a mean-field microkinetic model on r2SCAN+rVV10//rev-vdW-DF2 (worse than guessing on published processes) predicts that thermal ALD of Mo on Mo(110) from MoH2(EtCp)2, then chd (doses: 10 Pa for 2 s then 100 Pa for 10 s, with 5 s purges, chd: 1,3-cyclohexadiene) (remark: this model missed its lab check; the precursor already loosens a ligand as it lands; the model has no sink for the precursor's carbon, so any that stays limits growth; no growth of Mo, with solid MoC favoured; that may be false, as this functional puts deposition too far uphill) has a net growth per cycle of molybdenum at a deposition temperature of 100 °C of 0.00 atoms/nm² and a net growth per cycle of molybdenum at a deposition temperature of 200 °C of 0.00 atoms/nm².
a mean-field microkinetic model on r2SCAN+rVV10//rev-vdW-DF2 (worse than guessing on published processes) predicts that thermal ALD of Mo3Si on Si-terminated Mo3Si(110) from Mo(CO)6, then SiH3N(CH3)2 (doses: 10 Pa for 2 s then 100 Pa for 10 s, with 5 s purges) (remark: this model missed its lab check; growth from the precursor alone may be false; the model has no sink for the precursor's carbon, so any that stays limits growth; saturation is unsure, as dense layers rebuild the surface; no growth of Mo3Si, with solid SiC favoured; that may be false, as this functional puts deposition too far uphill) has a net growth per cycle of molybdenum at a deposition temperature of 100 °C of 0.00 atoms/nm², a net growth per cycle of silicon at a deposition temperature of 100 °C of 0.00 atoms/nm², a net growth per cycle of molybdenum at a deposition temperature of 200 °C of 0.00 atoms/nm² and a net growth per cycle of silicon at a deposition temperature of 200 °C of 0.00 atoms/nm².
a mean-field microkinetic model on r2SCAN+rVV10//rev-vdW-DF2 (worse than guessing on published processes) predicts that thermal ALD of MoSi2 on Si-terminated tetragonal MoSi2(112) from MoF6, then SiH4 (doses: 10 Pa for 2 s then 100 Pa for 10 s, with 5 s purges) (remark: this model missed its lab check; some by-products' volatility is assumed; saturation is unsure, as dense layers rebuild the surface; self-limited growth; the amount may depend on the film's assumed reach) has a net growth per cycle of molybdenum at a deposition temperature of 400 °C of 3.7 atoms/nm² and a net growth per cycle of silicon at a deposition temperature of 400 °C of 7.5 atoms/nm².